Computed values

Within r²SCAN+U+rVV10, Co2Bi2O5 [#32] is found to have a total magnetic moment per atom of 0.00 μB/atom.
Ga2Ni2O5 [#51] was studied in r²SCAN+U, where its total magnetic moment per atom equals 0.00 μB/atom.
Within r2SCAN, HfGaN2 [#164] is found to have a total magnetic moment per atom of 0.00 μB/atom.
Within r²SCAN+U, VGa3O6 [#12] (remark: the magnetic order is undecided) is found to have a total magnetic moment per atom of 0.20 μB/atom.
Ga2Ag3P3 [#173] was studied in r²SCAN+rVV10, where its total magnetic moment per atom equals 0.00 μB/atom.
Within r²SCANh, Zn2W3O8 [P63mc] is found to have a total magnetic moment per atom of 0.00 μB/atom.
MgSmBa2N3 [#187] was studied in r2SCAN (remark: 4f moments left out), where its total magnetic moment per atom equals 0.00 μB/atom.
Within r²SCAN+rVV10, KSbS2 [#15] is found to have a total magnetic moment per atom of 0.00 μB/atom.
Within r2SCAN, orthorhombic Mn2B is found to have a total magnetic moment per atom of 0.00 μB/atom.
Within r2SCAN, LiSm2YTe5 [Immm] (remark: 4f moments left out) is found to have a total magnetic moment per atom of 0.00 μB/atom.
Sr4O3 [P4/nmm] was studied in r2SCAN, where its total magnetic moment per atom equals 0.00 μB/atom.
MgCrF6 [R-3] was studied in r²SCAN+U, where its total magnetic moment per atom equals 0.25 μB/atom.
post-aragonite CaCO3 [Pmmn] was studied in r2SCAN, where its total magnetic moment per atom equals 0.00 μB/atom.
Within r2SCAN, VNiC [Pmma] (remark: the magnetic order is undecided) is found to have a total magnetic moment per atom of 0.22 μB/atom.
TiPbO3 [#54] was studied in r2SCAN, where its total magnetic moment per atom equals 0.00 μB/atom.
BaLa2Re4O12 [Amm2] was studied in HSE06, where its total magnetic moment per atom equals 0.00 μB/atom.
Within r²SCAN+rVV10, SnAlAsO4 [#14] is found to have a total magnetic moment per atom of 0.00 μB/atom.
Al4ZnMnTi2 [#123] was studied in PBEsol, where its total magnetic moment per atom equals 0.00 μB/atom.
Ti3Cu4O8 [#13] was studied in r2SCAN, where its total magnetic moment per atom equals 0.00 μB/atom.
TiCoYI7 [#13] was studied in r²SCAN+U+rVV10 (remark: the magnetic order is undecided), where its total magnetic moment per atom equals 0.07 μB/atom.
HfNiLa2O6 [#14] was studied in r²SCAN+U+rVV10, where its total magnetic moment per atom equals 0.00 μB/atom.
Within r2SCAN, RhTe3 [#58] is found to have a total magnetic moment per atom of 0.00 μB/atom.
TiGa2ZnO6 [#186] was studied in r2SCAN, where its total magnetic moment per atom equals 0.00 μB/atom.
RuFePb2O6 [#12] was studied in r2SCAN, where its total magnetic moment per atom equals 0.00 μB/atom.
Within r²SCAN+rVV10, In2SiS5 [#1] is found to have a total magnetic moment per atom of 0.00 μB/atom.
Ni3VP3 [#55] was studied in PBEsol, where its total magnetic moment per atom equals 0.00 μB/atom.
Within r²SCAN+rVV10, Ge2SiP4 [#12] is found to have a total magnetic moment per atom of 0.00 μB/atom.
Al2CoSi [#19] was studied in r2SCAN, where its total magnetic moment per atom equals 0.00 μB/atom.
Within r2SCAN, Fe5Mn [#216] is found to have a total magnetic moment per atom of 2.56 μB/atom.
Ru3W [#194] was studied in r2SCAN, where its total magnetic moment per atom equals 0.00 μB/atom.
Ni5O12As2 [#5] was studied in r²SCAN+U, where its total magnetic moment per atom equals 0.11 μB/atom.
Within r2SCAN, AlPO4 [R3m] is found to have a total magnetic moment per atom of 0.00 μB/atom.